{"compound": "AlKSe2", "space_group": "I4/mcm", "method": "PBEsol", "volume [Å³ per atom]": 25.4}
{"compound": "Co5CuAl4", "space_group": "P4/mmm", "system": "at 10 GPa", "method": "EAM (force field)", "volume [Å³ per atom]": 12.0}
{"compound": "PbMgS2", "space_group": "Pmc2_1", "method": "AM05", "volume [Å³ per atom]": 27.4}
{"compound": "PtV8", "space_group": "I4/mmm", "method": "r2SCAN+rVV10", "volume [Å³ per atom]": 13.3}
{"compound": "In3Sr7O2", "space_group": "Cmmm", "system": "-2% uniaxial deformation along [100]", "method": "r2SCAN", "volume [Å³ per atom]": 28.4}
{"compound": "MnCu2SiS3Se", "space_group": "Cm", "system": "at a pressure of 2.5 GPa", "method": "optPBE-vdW", "volume [Å³ per atom]": 19.1}
{"compound": "W6MoTa", "space_group": "Cmmm", "method": "r2SCAN", "volume [Å³ per atom]": 16.1}
{"compound": "ZnPd2Pt5", "space_group": "I4/mmm", "method": "PET-OMAD-S (machine-learned potential)", "volume [Å³ per atom]": 14.6}
{"compound": "ZnAgLaSr", "space_group": "Pm", "system": "ordered Pm structure with 50% unlike-atom pairs", "method": "r2SCAN", "volume [Å³ per atom]": 29.2}
{"compound": "Ta4Al2CN", "space_group": "P-31m", "method": "PBEsol", "volume [Å³ per atom]": 14.0}
{"compound": "Na2BaSiSe4", "space_group": "I-42m", "method": "PET-OMat-S (machine-learned potential)", "volume [Å³ per atom]": 29.0}
{"compound": "Cd7S5Se2", "space_group": "C2/m", "method": "MACE-MPA-0 (machine-learned potential)", "volume [Å³ per atom]": 21.7}
{"compound": "Ga2CuIr2CrTi2", "space_group": "P-4m2", "system": "+0.5% uniaxial deformation along [100]", "method": "SevenNet-l3i5 (machine-learned potential)", "volume [Å³ per atom]": 14.0}
{"compound": "Ca2Ag2PbSn3", "space_group": "Cm", "system": "at 0.5 GPa", "method": "HSE06", "volume [Å³ per atom]": 25.6}
{"compound": "Cu13Co2", "space_group": "C2/m", "method": "PBEsol", "volume [Å³ per atom]": 11.2}
{"compound": "Cu5Au6", "space_group": "Immm", "method": "r2SCAN", "volume [Å³ per atom]": 15.3}
{"compound": "MnLa2ZnO6", "space_group": "R-3", "method": "optPBE-vdW", "volume [Å³ per atom]": 12.2}
{"compound": "chalcopyrite-type ZnSiP2", "method": "PET-OMat-S+D3(BJ) (machine-learned potential)", "volume [Å³ per atom]": 18.6}
{"compound": "FeTl2FCl3", "space_group": "Immm", "method": "PBEsol", "remark": "not the ground state", "volume [Å³ per atom]": 23.1}
{"compound": "Ta5Ti2", "space_group": "I4/mmm", "system": "(100) biaxial strain, ε = -3.6%", "method": "r2SCAN", "volume [Å³ per atom]": 17.5}
{"compound": "LiH3NBr", "space_group": "P21", "method": "rev-vdW-DF2", "volume [Å³ per atom]": 13.3}
{"compound": "Pb3CGe2", "space_group": "Imm2", "system": "at a pressure of 6 GPa", "method": "PET-OMAD-S (machine-learned potential)", "volume [Å³ per atom]": 24.2}
{"compound": "Zn4TaSc", "space_group": "P6_3mc", "method": "r2SCAN+SOC", "volume [Å³ per atom]": 15.5}
{"compound": "Zr2PbC", "space_group": "P63/mmc", "method": "HSE06", "volume [Å³ per atom]": 18.4}